Calculated properties

(SF6)(F2) (R-3, No. 148), (11-26)-oriented surface
functional: r²SCAN+rVV10
remark: perhaps lowered by a distortion
surface energy γ: 0.07 J/m^2

MnMoN2(111) (Pbcm, No. 57)
functional: DFT (r2SCAN)
surface energy γ: 2.39 J/m^2